Task: estimate the TASK result for As on Ga's site near the interface of Al2O3 on As-terminated In0.5Ga0.5As(001) (2.2 Å into the In0.5Ga0.5As from interface 2, the lower As-terminated (001) face of In0.5Ga0.5As against Al2O3, at a site bonded to 4 As) (remark: one site in one model; the same calculation in HSE06 missed its lab check).
Answer: trap energy ET − EV for the +1/0 transition, with respect to the In0.5Ga0.5As valence band 0.13 eV